CuCl adsorbed on Al-terminated θ-CuAl2(001) precovered with 6.2 C2H5 per nm² (1.46 nm² cell) was studied in rev-vdW-DF2 (remark: the surface itself rearranges; the layer has a lower arrangement that the search missed), where its minimum bond length from adsorbed-species copper to surface aluminum equals 2.36 Å, its shortest Cu(adsorbate)–Cu(surface) bond length equals 2.44 Å, its minimum bond length from adsorbed-species chlorine to surface aluminum equals 2.29 Å and its Cu–Cl bond length in the adsorbate equals 2.35 Å.